First-principles data

Compound, Space group, Case, Theory, Result
Ge31MoTe8Se24, Cm, -, r2SCAN+rVV10, enthalpy of formation -0.12 eV atom⁻¹
Mo7TiN12, Cm, (134) face, GGA-PBEsol, E_surf 1.99 J m⁻²
SrTa2O6, Pnma, (101) surface, r²SCAN, E_surf 1.09 J m⁻²
RuNiTa2, Cmcm, (201) face, r²SCAN, vacuum work function 4.25 eV